* Mg2Cd3Te5(1 0 0) [Imm2], film thickness 4.6 Å: TM IP 5.68 eV
* Ge3Si7C2 [Cm], neutral Si monovacancy (site 4 of 7), cell size N_atoms = 36: r²SCAN DOS within ~0.4 eV of EF 0.163 states/eV per atom
* MgZn3Ge2Si2O12 [P1]: MACE-MPA-0+D3(BJ) (machine-learned potential) K0 67 GPa
* MgCu2SnSe4 [Pmn2_1], substitutional Cd on the Cu site, 1 out of 8: PET-OMAD-S (machine-learned potential) substitution energy -0.31 eV
* SrMg2AuGa [I4mm]: r²SCAN+D4 DOS within ~0.4 eV of EF 0.555 states/eV per atom
* ZrGaAl2 [P4/mmm], neutral Al vacancy, 32-atom cell: r²SCAN avg. 1NN radial relaxation around the defect (+ outward, − inward) -0.036 Å, maximum displacement of a host atom from its unrelaxed position 0.074 Å
* Sc4Pd2AgIn(10-10) [R-3m], film thickness 6.8 Å: r²SCAN+rVV10 DOS within ~0.2 eV of EF 0.672 states/eV per atom
* mercury(II) cyanamide (HgCN2) [P2_1/c], substitutional As on the C site, 1 out of 8: DFT-LDA total spin magnetic moment of the cell 0.992 μ_B, maximum spin magnetic moment on a single atom 0.134 μ_B
* VPt3 [Pm-3m], (311) surface, 3.5 Å film: r²SCAN (remark: doubtful) surface energy σ 2.22 J m⁻²
* Ru5Ir(10-10) [P-62m], film thickness 4.0 Å: r²SCAN+SOC (remark: doubtful) DOS within ~0.2 eV of EF 1.450 states/eV per atom
* HgZn2S2Te [Imm2]: HSE theoretical band gap 0.98 eV
* BaSr3Sn2O8 [Cm]: r²SCAN V/N 15.3 Å³/atom
* GeSi10C [P3m1], Ga substituting for Si (site 2 of 10), 1 in 40: HSE theoretical E_LUMO − E_HOMO 0.000 eV
* pseudobrookite Sc2TiO5: rigid-ion Morse (force field) V/N 12.7 Å³/atom
* wurtzite-derived beryllium silicon nitride, substitutional Mn on the Be site, 1 out of 8: r²SCAN theoretical largest eigenvalue gap in the neighborhood of the Fermi level 3.017 eV, theoretical E_LUMO − E_HOMO 3.017 eV
* lanthanum lutetium oxide (LaLuO3) [Pnma], substitutional Hf on the La site, 1 out of 8: OFR2 theoretical largest eigenvalue gap in the neighborhood of the Fermi level 3.630 eV, theoretical E_LUMO − E_HOMO 0.123 eV; vs observed: undoped LaLuO3 (perovskite, Pnma): optical gap = 5.6 eV
* Mg2NiBr6 [C2/m]: PET-OMat-S+D3(BJ) (machine-learned potential) ΔEf -1.39 eV atom⁻¹
* Al5BN3As3 [P3m1], Te substituting for As (site 3 of 3), 1 in 12: GGA-PBEsol substitution energy 1.03 eV
* RbAuSe(1 0 0) [Cmcm], film thickness 13.5 Å: PET-MAD-S 1.6 (machine-learned potential) surface energy σ 0.21 J m⁻²
* Ba3ZnInGe2 [C2/c]: DFT-LDA DOS within ~0.4 eV of EF 0.581 states/eV per atom
* ScIn3GaN5(1 0 0) [Imm2], film thickness 5.2 Å: MACE-MPA-0 (machine-learned potential) (remark: doubtful: the cells may differ in a second way, such as a distortion that only some of them made, so their differences needn't come from the stated change) surface energy σ 1.33 J m⁻²
* Ga2Se3 [C2/m], sheet, 1 layer: r²SCAN harmonic mean of the directional hole effective masses 0.384 m_e
* BaSrAl4 [F-43m], substitutional La on the Sr site, 1 out of 4: HSE DOS within ~0.4 eV of EF 0.425 states/eV per atom
* Sr4Ta2PN5 [C2/c], large pair separation: HSE12s (remark: doubtful: it includes the strain energy of another functional's geometry) pair interaction energy (negative = attractive) -0.510 eV